DFT results

compound & symmetry & system & method & result \\
\hline
orthorhombic intermetallic IrNiGaBi & Pmn2₁, #31 & - & DFT (r2SCAN) & unit-cell parameter a 3.939 angstrom; lattice parameter b 5.282 angstrom; lattice constant c 6.884 angstrom; theoretical density 12.28 g/cm³; mean nearest-neighbor separation 2.525 angstrom; shortest interatomic contact 2.460 angstrom \\
calcium silver silicide (Ca₂AgSi) & - & (010)-oriented slab, thickness ≈ 8 Å, indices referred to the ordered cell, Cd substituted for the outermost Ag & PBE+rVV10L & N(E) within ~0.2 eV of EF 0.627 states/eV per atom \\
hexagonal tungsten molybdenum telluride (WMoTe₄) & P-6m2, #187 & neutral tellurium vacancy (V(Te)) (next to 3 Mo), 24-atom host supercell & DFT-PBE & theoretical occupied-unoccupied gap 0.134 eV \\
cubic Ba₄S₃O & Pm-3m, #221 & - & MACE-MPA-0 (machine-learned potential) & formation enthalpy -2.09 eV per atom \\